First-principles data

Formula	Space group	Case	Theory	Result
ordered CdS₀.₅Te₀.₅(100) surface	Pmn2₁	t_film = 8.7 Å	r2SCAN+D3(BJ)	calculated band gap 2.00 eV
Al₃CoNi₃Pt	P4mm	-	DFT (PBEsol)	elastic tensor component C33 224.1 GPa; elastic tensor component C44 142.1 GPa; νH 0.337; vL (polycrystal) 5.733 km/s; S-wave velocity of the polycrystalline material 2.843 km/s; ΘD (elastic) 417.2 K